At the r2SCAN+U level, a neutral O vacancy in Na2CoGeO4 (Pmn21) (O-rich) shows an E_f of 4.15 eV.